{"formula": "orthorhombic Ru2TiKO6", "sg": "Cmcm, orthorhombic", "xc": "DFT (r2SCAN)", "remark": "the magnetic order is undecided", "largest atomic moment [μB]": 0.29, "magnetisation [T]": 0.08, "size of the spin polarisation at Fermi level [%]": 100, "lead of parallel spins over the best other order [meV per magnetic atom]": 0.0}
{"formula": "tetragonal MoTi7N8", "sg": "P4/mmm, tetragonal", "xc": "DFT (r2SCAN)", "calculated band gap [eV]": 0.00}
{"formula": "trigonal Tc2NiO8", "sg": "P-3, trigonal", "xc": "r2SCAN+U", "density [g/cm³]": 3.69, "energy above competing phases [meV/atom]": -108}
{"formula": "orthorhombic LiKC2", "sg": "Pmmn, orthorhombic", "xc": "DFT (r2SCAN)", "density [g/cm³]": 1.75, "energy above competing phases [meV/atom]": 68, "cohesive energy [eV/atom]": 4.41}
{"formula": "ZnGa2GeP4", "sg": "I-42m", "xc": "G0W0 with the Wannier-Mott model (from r2SCAN)", "remark": "estimated for the indirect exciton, with the direct one at 2.24 eV, and with the binding by the Wannier-Mott model", "calculated optical gap by G0W0 and the Bethe-Salpeter equation [eV]": 2.15}
{"formula": "monoclinic ZnP2O6", "sg": "Cc, monoclinic", "xc": "DFT (r2SCAN)", "formation energy [eV/atom]": -2.20, "lab value": "ZnP2O6 (phase not stated): formation enthalpy -497.9 kcal/mol (single crystal, 298.15 K)"}
{"formula": "Mg(BF4)2", "sg": "C2/m", "xc": "r2SCAN+rVV10", "net magnetic moment [μB/atom]": 0.00}
{"formula": "cubic HfTl2Cl6", "sg": "Fm-3m, cubic", "xc": "r2SCAN+rVV10", "shear modulus [GPa]": 11, "Young's modulus [GPa]": 28}
{"formula": "orthorhombic In3SeS2", "sg": "Cmcm, orthorhombic", "xc": "hybrid DFT (HSE06)", "calculated band gap [eV]": 1.54}
{"formula": "MgAl2SiN4", "sg": "Pc", "xc": "r2SCAN+rVV10", "formation energy [eV/atom]": -1.52}
{"formula": "Ca14PbGe17O48", "sg": "P1", "xc": "DFT (r2SCAN)", "formation energy [eV/atom]": -2.40}
{"formula": "Cd16Ge16N31H", "sg": "P1", "xc": "r2SCANh", "calculated band gap [eV]": 1.34}
{"formula": "Ca2Sc2InO2", "sg": "I4/mmm", "xc": "DFT (r2SCAN)", "volume [Å³/atom]": 17.9}
{"formula": "cubic Cs2B12H12", "sg": "Fm-3, cubic", "xc": "DFT (r2SCAN)", "formation energy [eV/atom]": -0.43}
{"formula": "trigonal Nb12KC6O6", "sg": "P-31m, trigonal", "xc": "DFT (r2SCAN)", "bulk modulus [GPa]": 104}
{"formula": "Ti3O5", "sg": "C2/m", "case": "(010) surface", "xc": "DFT (r2SCAN)", "work function [eV]": 3.19}
{"formula": "rock-salt AgCl", "sg": "Fm-3m", "xc": "r2SCAN+rVV10", "formation energy [eV/atom]": -0.67, "lab value": "formation enthalpy -127.1 kJ/mol (298 K)"}
{"formula": "triclinic MoBi23As8Te23Se", "sg": "P1, triclinic", "case": "(100) surface plane", "xc": "r2SCAN+rVV10", "surface energy [J/m2]": 0.38}
{"formula": "tetragonal Sr5Ge3", "sg": "I4/mcm, tetragonal", "case": "(102) surface plane", "xc": "DFT (r2SCAN)", "surface energy [J/m2]": 0.66}
{"formula": "hexagonal CoScSi2", "sg": "P63/mmc, hexagonal", "xc": "DFT (r2SCAN)", "net magnetic moment [μB/atom]": 0.00}
{"formula": "Be3Ta2N4", "sg": "P63/mmc", "case": "(0001) surface", "xc": "DFT (r2SCAN)", "surface energy [J/m2]": 1.42}
{"formula": "trigonal SnS2", "sg": "P-3c1, trigonal", "xc": "r2SCAN+rVV10", "calculated band gap [eV]": 1.79, "lab value": "SnS2 (P-3m1): band gap 2.31 eV"}
{"formula": "trigonal Al3Sr4Ba2Sb3O18", "sg": "P-3m1, trigonal", "xc": "hybrid DFT (HSE06)", "calculated band gap [eV]": 3.81}
{"formula": "NaCl-type AmN", "xc": "DFT (r2SCAN)", "largest atomic moment [μB]": 5.60, "magnetisation [T]": 2.23, "size of the spin polarisation at Fermi level [%]": 100, "lead of parallel spins over the best other order [meV per magnetic atom]": 225}
{"formula": "hexagonal Ga2V3C2", "sg": "P63/mmc, hexagonal", "case": "(10-10) surface plane", "xc": "DFT (r2SCAN)", "surface energy [J/m2]": 1.74}
{"formula": "α-quartz-type GaAsO4", "sg": "P3121, trigonal", "xc": "r2SCAN+rVV10", "electrons' distance to the next band at their edge [eV]": 1.94, "holes' least distance to the next band, among the states near their edge [eV]": 0.00, "hole mass in the lightest direction [mₑ]": 9.98, "hole mass in the heaviest direction [mₑ]": 14.66, "distance from the holes' edge to the other spin's [eV]": 0.00, "holes' distance to the next band at their edge [eV]": 0.02}
{"formula": "Sr3SnO", "sg": "R-3m", "xc": "r2SCAN+rVV10", "volume [Å³/atom]": 27.3}
{"formula": "hexagonal Th2NaS3", "sg": "P63/mmc, hexagonal", "case": "(0001) surface plane", "xc": "DFT (r2SCAN)", "surface energy [J/m2]": 0.47}
{"formula": "monoclinic Sr3Li4Si2N6", "sg": "C2/m, monoclinic", "xc": "PBE0", "calculated band gap [eV]": 3.93}
{"formula": "Nb16Si15B", "sg": "Cmm2", "xc": "a learned potential, on a structure that the potential relaxed and DFT didn't", "volume by a learned potential, on a structure that it relaxed and DFT didn't [Å³ per atom]": 14.97, "formation energy by a learned potential, on a structure that it relaxed and DFT didn't [eV per atom]": -0.578, "energy above rivals by a learned potential, on a structure that it relaxed and DFT didn't [meV per atom]": 85}
{"formula": "orthorhombic CdCu2SiTe4", "sg": "Pmn21, orthorhombic", "xc": "DFT (r2SCAN)", "calculated least direct gap [eV]": 0.81}
{"formula": "double perovskite TaInCa2O6", "case": "(010) surface plane", "xc": "DFT (r2SCAN)", "surface energy [J/m2]": 1.41}